## Al$_4$As$_3$Sb (P$\bar{4}$3m), +2.25% biaxial strain in the (001) plane, other dimensions held
DFT-PBEsol results
energy relative to the unstrained cell: 11.02 meV/atom
mean in-plane stress, positive in tension: 3.093 GPa

## LaLuO$_3$ (P3m1), +1.5% uniaxial strain along [11-20]
DFT-PBE results
energy relative to the unstrained cell: -0.191 meV/atom
uniaxial stress, positive in tension: -0.072 GPa